PBEsol predicts that Ca3Nb2O8 [C2/m] has a volume per atom of 14.4 Å³ per atom.
r2SCAN gives B2BaO6Pb [R-3] a volume per atom of 13.7 Å³ per atom.
PET-OMAD-S (machine-learned potential) gives CsSeTl [P4/nmm] a volume per atom of 36.5 Å³ per atom.
SOGGA predicts that LaMo10Sc [I4/mmm] has a volume per atom of 16.4 Å³ per atom.